{"formula": "C₂₀H₂₄Cl₄N₂O₄Pd", "sg": "P1̄", "xc": "r2SCAN+rVV10", "electrons per atom (filled shells, N 2p)": 3.5, "band centre from the valence band top (filled shells, N 2p) [eV]": -7.40, "electrons per atom (filled shells, H 1s)": 0.6, "band centre from the valence band top (filled shells, H 1s) [eV]": -6.35, "electrons per atom (filled shells, Pd 4d)": 8.8, "band centre from the valence band top (filled shells, Pd 4d) [eV]": -1.46}
{"formula": "K2Mn3Se4", "sg": "Ibam", "xc": "r2SCAN+rVV10", "mean Bader basin volume (K) [Å³]": 21.8, "mean Bader basin volume (Mn) [Å³]": 14.3, "mean Bader basin volume (Se) [Å³]": 36.3}
{"formula": "V2O3", "sg": "P21/c", "xc": "r2SCAN+U", "distance to the next valence band of its spin [eV]": 0.00}
{"formula": "Pb₂SnSe₃", "sg": "Immm", "xc": "r2SCAN+rVV10", "electrons per atom (filled shells, Se 4p)": 4.6, "band centre from the valence band top (filled shells, Se 4p) [eV]": -3.09}
{"formula": "SrPd₄P₆", "sg": "C2/c", "xc": "r2SCAN meta-GGA", "computed least direct gap [eV]": 0.32}
{"formula": "lithium nitride", "sg": "P6/mmm", "xc": "r2SCAN meta-GGA", "hole mass (in the ab plane) [m_e]": 1.1, "hole mass (along c) [m_e]": 5.2}
{"formula": "FeSnSbO₆", "sg": "P3̄1c", "xc": "r2SCAN+U shifted to the HSE06 gap", "refractive index at 589 nm (across c)": 2.16, "refractive index at 589 nm (along c)": 2.12}
{"formula": "vacancy-ordered double perovskite rubidium hexachlorotellurate", "xc": "r2SCAN + SOC", "valence spin splitting [meV]": 0.00, "valence spin splitting coefficient α [eV Å]": 0.00, "conduction spin splitting [meV]": 0.00, "conduction spin splitting coefficient α [eV Å]": 0.00}
{"formula": "MoFe₂Pt₅", "sg": "Pbam", "xc": "r2SCAN meta-GGA", "states at the Fermi level [per eV per atom]": 0.63}
{"formula": "CaMg₁₄VO₁₆", "sg": "P4/mmm", "xc": "r2SCAN+U", "largest spin moment within a sphere [μB]": 2.22}
{"formula": "LaMgSb₂", "sg": "P4/nmm", "xc": "r2SCAN+rVV10", "magnetisation [T]": 0.041, "spin polarisation at Fermi level [%]": 37}
{"formula": "NbCuZn", "sg": "I4mm", "xc": "r2SCAN meta-GGA", "states at the Fermi level per eV per atom of its element (Nb 4d)": 0.99, "states at the Fermi level per eV per atom of its element (Cu 3d)": 0.13, "states at the Fermi level per eV per atom of its element (Zn 3d)": 0.018}